Calculated properties

We ran PET-OMat-S (machine-learned potential) on Cu6SeS5 (Cm) and found that its formation energy is -0.19 eV/atom.
When BaPbPI (Pmm2) is calculated with PBE+D3(BJ), the lowest optical phonon at the zone centre (negative if imaginary) is -35.89 cm⁻¹.
When IrCo₃Si₈ (C2/m, monoclinic) is calculated with PET-OMat-S (machine-learned potential) (remark: without LO-TO splitting), the highest zone-center phonon frequency is 375 cm-1.
We ran GGA-PBEsol on La₃BePS₄ (P-43m, cubic) (+1% (001) biaxial strain) and found that its energy relative to the unstrained cell is 1.372 meV/atom and its mean in-plane stress, positive in tension is 0.918 GPa.
When HZO (I4₁/a, tetragonal) (+0.8% [001] uniaxial strain) is calculated with PET-MAD-S 1.6 (machine-learned potential), the energy relative to the unstrained cell is 0.690 meV/atom and the uniaxial stress, positive in tension is 2.370 GPa.
When WMoCuAl5 (P4/mmm) (+3% biaxial strain in the (110) plane, other dimensions held) is calculated with EAM (force field), the energy relative to the unstrained cell is 14.31 meV/atom and the mean in-plane stress, positive in tension is 4.417 GPa.
When SiGeN2O (P21) (+2% biaxial strain in the (100) plane) is calculated with GGA-PBEsol (remark: without LO-TO splitting), the highest zone-center phonon frequency is 975 cm-1.
When HfMg (R-3m, rhombohedral) is calculated with PET-OMat-S (machine-learned potential) (remark: without LO-TO splitting), the highest zone-center phonon frequency is 220 cm-1.